When CaGa2Sb2 in P63/mmc, #194 is calculated with r2SCAN+rVV10, the lightness (L*) is 75, the color coordinate a* is -1, the CIELAB b* (+ yellow, − blue) is -6 and the C* (CIELAB color) is 6. We ran r²SCAN on Nb2RuPd in P4/mmm, #123 and found that its atomic volume is 16 Å^3/atom. We ran r²SCAN on Sr2MgSn6 in P-3m1, #164 and found that its lightness (L*) is 83, its color coordinate a* is 0.00, its CIELAB b* (+ yellow, − blue) is 0.00 and its C* (CIELAB color) is 1. When ZrNiRh2 in P4/mmm, #123 is calculated with r²SCAN, the 400–700 nm absorption cross section per volume of a sphere in water in the small-particle limit is 8.0 μm²/μm³ and the 700–1350 nm absorption cross section per volume of a sphere in water in the small-particle limit is 4.9 μm²/μm³.